formula, symmetry, functional, remark, result
"Au(110) [Fm-3m]/PbF2(110) [Fm-3m] interface, lattice match 4", -, r²SCAN+rVV10 with HSE06 band edges, this method failed a lab check: a barrier's change between two metals on one substrate, n-type SBH 2.52 eV; p-type SBH 2.90 eV
cubic Ga2HgO4, "Fd-3m, #227", HSE06 hybrid DFT, -, theoretical energy gap 2.22 eV